First-principles data

Calculations on CaCu₅ (P6/mmm, no. 191) with r²SCAN yield a permittivity at 633 nm (ε1) of -8.6 and a permittivity at 633 nm (ε2) of 9.6. With r²SCAN, we obtain for Co₄Rh₅ (I4/mmm, no. 139) a permittivity at 633 nm (ε1) of -20 and a permittivity at 633 nm (ε2) of 28. Calculations on AgAuO₂ (I4₁22, no. 98) with r²SCAN yield a permittivity at 633 nm (ε1) of 0.73 and a permittivity at 633 nm (ε2) of 5.9. With r²SCAN, we obtain for Hf3Pt4Si4 (Immm) a permittivity at 633 nm (ε1) of 6.8 and a permittivity at 633 nm (ε2) of 19. Calculations on NaCl-type GeTh with r²SCAN yield a permittivity at 633 nm (ε1) of 4.6 and a permittivity at 633 nm (ε2) of 13. Calculations on La4NiIr2 (C2/m) with r²SCAN yield a permittivity at 633 nm (ε1) of -0.30 and a permittivity at 633 nm (ε2) of 16. Calculations on AlAuBaSn₂ (I4mm, no. 107) with r²SCAN yield a permittivity at 633 nm (ε1) of -0.82 and a permittivity at 633 nm (ε2) of 18. Calculations on Bi₄Pd₁₅Sb (P4/mmm, no. 123) with r²SCAN yield a permittivity at 633 nm (ε1) of -7.2 and a permittivity at 633 nm (ε2) of 36.